Simulation summary

| Compound | Space group | Method | Remark | ΔH_mix relative to Be3HgS4 (P-43m) and Be3CdS4 (P-43m) [meV per atom] |
|---|---|---|---|---|
| HgCdBe6S8 | F-43m | AM05 | doubtful: it includes the strain energy of another functional's geometry | -0.025 |